Calculations on Hf3SnO8 (P2, monoclinic) with HSE06 hybrid DFT yield an electronic dielectric constant of 4.07, a lowest optical phonon frequency at Γ of 111 cm⁻¹ and a maximum zone-center phonon frequency with LO-TO splitting of 779 cm⁻¹. Calculations on m-hafnium oxide with r2SCAN meta-GGA yield an electronic dielectric constant of 4.54, a lowest optical phonon frequency at Γ of 112 cm⁻¹ and a maximum zone-center phonon frequency with LO-TO splitting of 804 cm⁻¹. Experimentally, HfO2 (phase not stated) has an electronic permittivity of 4 (from refractive index squared). Calculations on scheelite SrWO4 (I41/a) with r²SCAN+U yield an electronic dielectric constant of 3.34, a lowest optical phonon frequency at Γ of 75 cm⁻¹ and a maximum zone-center phonon frequency with LO-TO splitting of 932 cm⁻¹. With r2SCAN meta-GGA, we obtain for AcNbO4 (I4_1/a, tetragonal) an electronic dielectric constant of 4.02, a lowest optical phonon frequency at Γ of 80 cm⁻¹ and a maximum zone-center phonon frequency with LO-TO splitting of 821 cm⁻¹. With r2SCAN meta-GGA, we obtain for PbHf(BO3)2 (R-3, rhombohedral) an electronic dielectric constant of 3.86, a lowest optical phonon frequency at Γ of 71 cm⁻¹ and a maximum zone-center phonon frequency with LO-TO splitting of 1373 cm⁻¹. Calculations on GdBiTe3 (R3m) with PBEsol, on the structure from r²SCAN+rVV10 yield an electronic dielectric constant of 15.83. Calculations on GeSiO4 (P3121) with r2SCAN meta-GGA yield an electronic dielectric constant of 2.65, a lowest optical phonon frequency at Γ of 59 cm⁻¹ and a maximum zone-center phonon frequency with LO-TO splitting of 1119 cm⁻¹. Calculations on YScO2(O2) (Cm, monoclinic) with r2SCAN meta-GGA yield an electronic dielectric constant of 4.20, a lowest optical phonon frequency at Γ of 166 cm⁻¹, a maximum zone-center phonon frequency with LO-TO splitting of 908 cm⁻¹ and an average frequency of the IR-active modes of 317 cm⁻¹.